First-principles data

| formula | system | method | remark | gallium-71 quadrupolar coupling C_Q [MHz] |
|---|---|---|---|---|
| am-InGaZnO4 | Ga atom (bonded to 4 O; 3.30 Å from the defect) at interstitial H (charge -1; as a hydroxyl; nearest metals Zn at 2.6 Å, Zn at 2.7 Å, In at 2.7 Å, Ga at 3.1 Å and Ga at 3.3 Å) | HSE06 on r²SCAN geometries | such values missed their lab check; a learned potential made the glass; metals trap two of the electrons, and in HSE06 such forms are almost never as stable as charge +1; includes a lasting rearrangement of the glass; the sign means little, as η is near 1 | -15.7 |